1. bare copper(111), reaction [C4H9S]* + Ru(EtCp)2 → EtCp* + [C4H9S]Ru(EtCp) (Ru(EtCp)2 = bis(ethylcyclopentadienyl)ruthenium) at a full inhibitor layer of butanethiol (bound by BuSH → C4H9S* + ½ H2; 6.1 per nm²), 1.48 nm² supercell, gas pressure 10 Pa: transition-state theory on r²SCAN+rVV10 (remark: not checked against measurements; a surface atom is drawn up, over an unknown barrier; an inhibitor lifts off the surface, over an unknown barrier; from a constrained structure, not a true saddle; includes a rearrangement of the surface; the final products' energy is unknown; the top may be a constrained point on the way into the layer; with estimated vibrations) lg(r_net / s⁻¹) per site, competing pathways excluded, T = 150 °C -48.9, lg(r_net / s⁻¹) per site, competing pathways excluded, T = 250 °C -39.7, lg(r_net / s⁻¹) per site, competing pathways excluded, T = 350 °C -33.4
2. beta-gallia, Mg_{Ga} center, defect charge 0, S = 1/2, Ga position (6 × O, d_avg = 2.00 Å), ~C1 point symmetry: r²SCAN on HSE06 geometries total spin-up minus spin-down population of the Ga atoms -0.02 electrons, total spin-up minus spin-down population of the Mg atoms -0.01 electrons, total spin-up minus spin-down population of the O atoms 1.03 electrons
3. Ir(111) with a quarter monolayer of O adsorbed at fcc hollows in a (2×2) pattern, surface Ir atom (bonded to O and 9 Ir, and to I of the adsorbate; 1.1 Å below the adsorbate-free surface's top heavy atom; one of 3 alike) beside intact adsorbed HfI4, adsorbate coverage of 0.98 per nm²: RPBE ΔSCF on r²SCAN+rVV10 geometries (remark: its lab check passed, but had no case like this; partly dissociated, with a bond stretched by over 18%; at best metastable, as a reacted form is lower; a bond of the surface opens) Ir 4f7/2 binding energy (referenced to the Fermi level, calibrated to one measured line) 60.69 eV, Ir 4f7/2 CLS relative to the substrate component -0.12 eV
4. InGaZnO4 (amorphous, bare surface), reacted HF (split into F (on In and Zn) and H (on O)), adsorbate coverage of 0.86 per nm²: r²SCAN on r²SCAN+rVV10 geometries (remark: one small patch, and a learned potential made the glass; other products may be lower) vacuum-level shift upon adsorption (vs. the adsorbate-free surface) -0.82 eV
5. clean TiN(100) surface, reaction APTES → C9H22NO3Si* + H* (by C-H scission, with the H going to the surface's N; APTES = (3-aminopropyl)triethoxysilane), 1.16 nm² supercell, gas pressure 10 Pa: transition-state theory on r²SCAN+rVV10 (remark: this method missed its lab check on sticking probabilities; crowded by its periodic images; the product can fall back, so it assumes a further step that takes 1 s; with estimated vibrations) lg(r_net / s⁻¹) per site, competing pathways excluded, T = 150 °C -8.5, lg(r_net / s⁻¹) per site, competing pathways excluded, T = 250 °C -6.4, lg(r_net / s⁻¹) per site, competing pathways excluded, T = 350 °C -5.0, lg(r_net / s⁻¹) per site, competing pathways excluded, T = 450 °C -3.9
6. orthorhombic Ni3Sn (space group Pmmn), r2SCAN-relaxed structure, a < c < b: DFT (PBEsol) Sharvin conductance per unit area through the (001) plane 0.755 ×10¹⁵ S/m², Sharvin conductance per unit area through the (100) plane 0.777 ×10¹⁵ S/m², Sharvin conductance per unit area through the (010) plane 0.675 ×10¹⁵ S/m², Sharvin conductance per unit area through the (110) plane 0.765 ×10¹⁵ S/m², Sharvin conductance per unit area through the (101) plane 0.815 ×10¹⁵ S/m², Sharvin conductance per unit area through the (011) plane 0.701 ×10¹⁵ S/m²
7. amorphous mixed oxide of indium, gallium and zinc in the atomic proportions 2:2:1, 98 O atoms, non-defective cell, melt-quench realization 1: r2SCAN meta-GGA (remark: not checked against measurements; a learned potential made the glass) std dev of initial-state ΔBE(O 1s) over atomic sites 0.36 eV, most negative initial-state O 1s XPS chemical shift from the mean binding energy -0.86 eV, maximum initial-state O 1s CLS (site BE minus the atoms' mean BE) 1.00 eV
8. hydroxylated monoclinic HfO2(-111) with terminal and bridging OH densities of 2.3 and 2.3 nm⁻² respectively, band of the O-H stretch of OH bonded to Hf (3 modes per cell), 1.3 nm² per periodic cell: r²SCAN+rVV10 (remark: such values missed their lab check in r2SCAN+rVV10) harmonic vibrational frequency (intensity-weighted average) 3814 cm⁻¹, anharmonic wavenumber estimated from a Morse potential 3627 cm⁻¹, harmonic vibrational frequency upon H-to-D isotopic substitution 2775 cm⁻¹
9. (0001) face of ruthenium with 25% of its hcp hollows filled by oxygen in a 2×2 superstructure, O atom (bonded to C and Si; one of 2 alike) of intact adsorbed Si(OEt)4, adsorbate coverage of 0.99 per nm²: RPBE ΔSCF on r²SCAN+rVV10 geometries (remark: not checked against measurements; the hole is probably overscreened in this small cell) core-level O 1s binding-energy shift (relative to O bonded to C and Si in gaseous Si(OEt)4, after adding the adsorbate-free surface's work function) 0.15 eV
10. SiO2 (amorphous, dried, strained and exposed Si, free OH: 1.4/nm²), N atom (in C2H6N; bonded to 2 C, and to Si of the surface) of reacted SiH(NMe2)3 (split into C4H13N2Si (on O) and C2H6N (on Si)), adsorbate coverage of 0.69 per nm²: PBEsol ΔSCF on r²SCAN+rVV10 geometries (remark: not checked against measurements; one small patch, and a learned potential made the glass; the surface is metastable, as it has a lower form; other products may be lower) N 1s core-level shift relative to N bonded to 2 C and Si in gas-phase SiH(NMe2)3 0.70 eV
11. the reaction SiH3CH3* → SiH2CH3* + H* on Si-terminated C49-TiSi2(021) (axes a < c < b): r²SCAN+rVV10//rev-vdW-DF2 (remark: the same calculation in rev-vdW-DF2 missed its lab check; DFT didn't follow the whole path; the top lies below the separated reactants or products) activation energy from the adsorbed reactant -0.04 eV, TS energy vs. gas-phase reactant -0.37 eV
12. bare WC(0001), ending in W, etch step Cl2(g) → 2 Cl (each on 3 W) (Cl2 breaking its Cl-Cl bond), 0.88 nm² slab cell: RPBE//r²SCAN+rVV10 (remark: not checked against measurements) reaction energy ΔE_r from the isolated reactants to the product -4.68 eV
13. one Sn atom on free-standing graphene with a divacancy whose 4 rim atoms are replaced by O: HSE06+rVV10 on r²SCAN+rVV10 geometries (remark: the same calculation in r2SCAN+rVV10 missed its lab check) binding energy at the most stable site, relative to the free atom (positive = bound) 1.03 eV, transition-state energy relative to the isolated atom, for passage through the sheet 0.89 eV, most favorable site energy, adatom on the perfect sheet as reference -0.58 eV, energy difference between the penetration transition state and an adatom on the pristine sheet, positive if the transition state is higher 1.35 eV
14. H/Si(100)-(2×1) with H-Si-Si-H dimers, etch step (*Si)SiBr3 → *SiBr + SiBr2(g) (SiBr2 leaving; once the site has reacted with 2 HBr), A_cell = 1.18 nm²: HSE06-D3(BJ)//r²SCAN+rVV10 (remark: r2SCAN+rVV10 missed its lab check on desorption; may include the relief of strain in an etched pit) energy change on reaction to the separated products 1.96 eV, desorption energy of the gas-phase product 0.60 eV
15. AlMe2(OiPr) adsorbed on β-Si3N4(0001) with 6.0 OH and 6.0 NH per nm², coverage 0.67 × 10¹⁴ cm⁻², molecular state: rev-vdW-DF2//r²SCAN+rVV10 (remark: not checked against measurements; counts from the monomer, though the vapour can be largely dimers; the surface is metastable, as it has a lower form) adsorption energy E_ads (negative = exothermic) -1.51 eV
16. the gas-phase reaction Zr(MeCp)(NEt2)3 → Zr(MeCp)(NEt2)2 + NEt2: a collision-limit estimate on ωB97M(2)//PBE0-D3(BJ) (remark: not checked against measurements) maximum possible log10 k∞ at 200 °C, k∞ in s⁻¹ -17.3, maximum possible log10 k∞ at 300 °C, k∞ in s⁻¹ -10.6, maximum possible log10 k∞ at 400 °C, k∞ in s⁻¹ -6.0
17. [TiO(HPO4)(H2O)4] in water, distorted octahedral, singlet, ligand bound by 1 phosphoryl O, protonated at phosphoryl O; ligand, in any protonation state: phosphate: B3LYP-D4/C-PCM with no outer waters highest vibrational wavenumber in the harmonic approximation 3821 cm⁻¹
18. sapphire (aluminium oxide), H_{i}–Si_{Al} pair, charge +1, spin 1/2, about C1 symmetry, nucleus: O with 4 Al at 1.86 to 1.99 Å and 1 H at 2.02 Å, 2.02 Å from the atom with the most spin: PBEsol on HSE06 geometries (remark: this charge is never the stable one) isotropic part of the ¹⁷O hyperfine tensor -40.4 MHz, b(¹⁷O) in A∥ = a + 2b -10.6 MHz, ¹⁷O NQCC 2.00 MHz, integrated spin magnetization in the atom's Voronoi volume 0.061 electrons
19. reaction AlH(N(CH3)2)2* → Al(N(CH3)2)2* + H* on Al/Rh-terminated RhAl(110): harmonic transition-state theory on r²SCAN+rVV10//rev-vdW-DF2 (remark: the same calculation in rev-vdW-DF2 missed its lab check on barriers) 200 °C forward rate constant, log10(k/s⁻¹) 12.4, 300 °C forward rate constant, log10(k/s⁻¹) 12.7, 400 °C forward rate constant, log10(k/s⁻¹) 12.9, log10 k_b (s⁻¹ per site, unit coverages) at 300 °C 13.1, log10 of the reactive uptake coefficient per gas-surface collision at T = 300 °C 0.0
20. amorphous In-Zn oxide (In:Zn = 1:3), In atom (neighbours O at 2.14, 2.18, 2.19, 2.21, 2.24 and 2.62 Å; nearest metal Zn at 3.14 Å), defect-free, quenched sample 2: r²SCAN ΔSCF (remark: not checked against measurements; a learned potential made the glass) ΔBE(In 3d) relative to the In mean in the defect-free film 0.13 eV
21. the reaction MoCp(CO)2(NO)* → Mo(CO)2(NO)* + (Cp)* on Mo(110) precovered with 4.6 H per nm², 1.75 nm² cell: r²SCAN+rVV10//rev-vdW-DF2 (remark: the same calculation in rev-vdW-DF2 missed its lab check on clean surfaces' barriers; DFT didn't follow the whole path) activation energy from the adsorbed reactant 2.93 eV, TS energy vs. gas-phase reactant -3.80 eV
22. Rh(211) with adsorbed CH3CH2CHCH2: r²SCAN+rVV10//rev-vdW-DF2 (remark: the same calculation in rev-vdW-DF2 missed its lab check on binding energies; the slab's lower magnetic state isn't used) adsorption Gibbs free energy ΔG_ads(T, p) at T = 200 °C and p = 10 Pa, harmonic approximation -0.83 eV, adsorption Gibbs free energy ΔG_ads(T, p) at T = 300 °C and p = 10 Pa, harmonic approximation -0.56 eV, adsorption Gibbs free energy ΔG_ads(T, p) at T = 400 °C and p = 10 Pa, harmonic approximation -0.29 eV
23. bixbyite indium sesquioxide, S_{O} center, charge +3, spin 1/2, about C1 symmetry, nucleus: S with 1 O at 1.59 Å and 3 In at 2.51 to 2.63 Å, part of the defect and with the most spin: DD-PBE0 on HSE06 geometries (remark: this charge is never the stable one) ³³S NQCC 45.7 MHz, integrated spin magnetization in the atom's Voronoi volume 0.450 electrons
24. the gas-phase ligand exchange Ru(CH3)Cp(CO)2 + AlH3 → RuH(CH3)(CO)2 + AlH2Cp: PW6B95-D3(BJ)//ωB97X-D3(BJ) (remark: not checked against measurements) singlet TS enthalpy at 298 K with respect to the isolated reactants (step 1 of 2) 36.7 kJ/mol
25. gas-phase reaction Al(EtCp)Cl2 → AlCl2 + EtCp: a collision-limit estimate on ωB97M(2)//PBE0-D3(BJ) with Lindemann falloff (remark: not checked against measurements) upper bound on the rate constant as log10(k/s⁻¹), 300 °C, 100 Pa N2 -11.1
26. clean (10-10) surface of AlN following HBr adsorption to a coverage of 3.2 molecules/nm², 0.93 nm² slab cell: RPBE//r²SCAN+rVV10 vacuum-level shift ΔE_vac from the unmodified surface, with the slab-interior potential as reference 1.08 eV
27. splitting of a free TiCl(OH)2 molecule into neutral Ti(OH)2 and Cl fragments: B2GP-PLYP-D3(BJ)//ωB97X-D3(BJ) (remark: not checked against measurements) 0 K bond dissociation energy 4.82 eV
28. V_O near the interfaces of a Hf0.5Zr0.5O2/SiO2 bilayer on Si(001), 0.9 Å into the amorphous Hf0.5Zr0.5O2 from interface 3, the second interface of SiO2 with Hf0.5Zr0.5O2, at a site bonded to 1 Si + 2 Zr: HSE06 hybrid DFT (remark: one site in one model; one charge is only metastable; the glass itself may hold the carrier; this method missed its lab check) trap energy E_T − E_V for the +1/0 transition, referenced to the Si valence band -0.32 eV, trap depth below the Si conduction band, +1/0 transition 1.44 eV, trap energy E_T − E_V for the +1/0 transition, with respect to the a-Hf0.5Zr0.5O2 valence band 2.96 eV, depth of the (+1/0) defect level below the conduction band edge of amorphous Hf0.5Zr0.5O2 2.35 eV, trap energy E_T − E_V for the +1/0 transition, with respect to the a-SiO2 valence band 3.54 eV, depth of the (+1/0) defect level below the conduction band edge of amorphous SiO2 3.93 eV
29. Sn_O in free-standing monolayer SnO: HSE06 hybrid DFT (remark: such values missed their lab check) trap level E_t − E_v (-/2-) 2.91 eV, trap depth E_c − E_t (-/2-) 1.08 eV, absolute (-1/-2) transition level (vacuum level = 0) -3.19 eV
30. a vacancy of Se beside a vacancy of Se in the same plane in free-standing monolayer SnSe (puckered): HSE06 hybrid DFT (remark: one charge is never the lowest in HSE06 (negative U); an unsure charge correction; such values missed their lab check) trap level E_t − E_v (-/2-) 1.10 eV, trap depth E_c − E_t (-/2-) 0.50 eV, absolute (-1/-2) transition level (vacuum level = 0) -3.67 eV
31. an adatom of Cr on free-standing monolayer 2H-MoS2: HSE06 hybrid DFT (remark: such sites, shapes and spins missed their lab check) h_Cr above the outer atomic plane (q = 0) 1.65 Å, Bader net charge on chromium in charge state 0 0.74 e
32. amorphous In-Ga-Zn oxide (In:Ga:Zn = 1:2:1), O atom (bonded to 2 In and 1 Ga; 3.69 Å from the defect) at an O vacancy holding one H (charge -1; as H on metal; the missing O was bonded to 2 In and 1 Ga; nearest metals Ga at 1.6 Å, In at 1.9 Å, In at 2.3 Å, In at 3.2 Å and Zn at 3.3 Å): LAK on r²SCAN geometries (remark: such values missed their lab check; a learned potential made the glass; metals trap two of the electrons, and in HSE06 such forms are almost never as stable as charge +1) ¹⁷O quadrupolar coupling constant C_Q 4.35 MHz